compound; symmetry; system; theory; remark; electron affinity [eV]
Ca3STe2(10-10); P63/mmc, hexagonal; film 7.3 angstroms in thickness; HSE06 hybrid DFT; doubtful: the cells may differ in a second way, such as a distortion that only some of them made, so their differences needn't come from the stated change; 3.11
Pt2Se3Te; C2/m, monoclinic; atomically thin sheet, 3-layer; r2SCAN+rVV10; -; 4.73
titanium trisulfide; -; neutral titanium-on-sulfur antisite defect (3-fold site) in a sheet, 32-atom supercell; r2SCAN meta-GGA; doubtful; 4.89
Tl4ZrSe4; C2/m, monoclinic; atomically thin sheet, thickness 1 layer; TM; -; 3.26
Ca2AgAuAs2; -; film, in (11-20) orientation,, approximately 9 Å thick, with Cu on the outermost Ag sites; DFT (PBEsol); -; 3.60
CdZn2S2Se(11-20); R3m, rhombohedral; film 5.9 angstroms in thickness; r2SCAN+D4; -; 3.58
RbMgSbBr6(11-20); P312, trigonal; film 14.1 angstroms in thickness; PBEsol+D3; -; 3.85
AlAsSiS; -; indium substitutional on aluminum in a sheet, 1 out of 12; r2SCAN+D3(BJ)-ATM; doubtful; 3.86